First-principles data

When TaCp(CO)2 adsorbed on Si-terminated TaSi2(10-12) is calculated with RPBE//rev-vdW-DF2 (remark: the same calculation in rev-vdW-DF2 missed its lab check; the surface itself rearranges), the formation energy relative to Ta(s), CH$_{4}$(g), H$_{2}$O(g) and H$_{2}$(g) is 9.19 eV.